Calculated properties

We ran HSE06-D3(BJ) on r²SCAN+rVV10 geometries on a free-standing graphene sheet with a six-atom vacancy (one ring), O substituted at its 6 edge sites and one CH$_{4}$ molecule on top (remark: r2SCAN+rVV10 missed its lab check on the few such cases measured) and found that its adsorption energy (in its physisorption well, negative if bound) is -0.144 eV.

When Ag migration by the vacancy mechanism in Al3Sc (space group Pm-3m) (on Al's site, paired with a vacancy of Al) is calculated with optB86b-vdW on r²SCAN geometries (remark: the same calculation in r2SCAN missed its lab check), the activation energy of diffusion at a fixed vacancy concentration is 1.10 eV.

We ran RPBE//PBE0-D3(BJ) on the gas-phase reaction BH2N(CH3)2 → CH3NCH2 + BH3 (remark: not checked against measurements) and found that its reaction enthalpy at 298 K is 229.6 kJ/mol.

We ran HSE06 hybrid DFT on oxygen vacancy in amorphous Ga–Zn–O (Ga:Zn = 1:5) (model 3 (150 atoms/cell), Fermi level at E$_{C}$, reservoir ½O$_{2}$) (remark: a learned potential made the glass; not checked against measurements) and found that its lowest formation energy plus long-range migration barrier (charge +2) is 4.70 eV.

When Ca on Ge's site in zinc-blende GeSi (space group F-43m) is calculated with DD-RSH-CAM (remark: not converged with the cell's size; a charge may not be stable), the transition level above valence band (0/-1) is 0.35 eV, the transition level below conduction band (0/-1) is 0.66 eV, the transition level above valence band (-1/-2) is 0.55 eV and the transition level below conduction band (-1/-2) is 0.46 eV.

When polar orthorhombic (Pca21) HfO2 with Lu on 6.25% of the cation sites and Nb on 6.25% of the cation sites (stress-free, one quasi-random Hf28Lu2Nb2O64 cell) is calculated with r2SCAN meta-GGA (remark: not checked against measurements), the mean optical permittivity is 4.80.

When the combined attack of H$_{3}$PO$_{4}$ and H$_{3}$O⁺ on Si(OH)$_{3}$-OH with Si–O bond breaking in aqueous medium (microsolvated by 3 additional H2O, c(preassociated etchant) = 1 mol/L, associative path) is calculated with ωB97M-V/C-PCM//B3LYP-D4 (remark: this method missed its lab check), the Gibbs energy of the reactant complex relative to the separated reactants (25 °C) is 15.2 kJ/mol, the Gibbs energy of the intermediate relative to the separated reactants (adduct, 25 °C) is 42.9 kJ/mol, the Gibbs energy of the second transition state relative to the separated reactants (Si-O breaks, 25 °C) is 47.9 kJ/mol and the Gibbs energy of the product complex relative to the separated reactants (25 °C) is 9.3 kJ/mol.

We ran DFT (PBEsol) on nickel monosilicide (space group Pnma) (MnP-type, b < a < c, (100)[010] shear, all other stress components relaxed) (remark: the same calculation in r2SCAN missed its lab check; not well converged with the k-mesh, so an early peak may not be real) and found that its ideal shear strength (first peak of the true stress) is 13.2 GPa.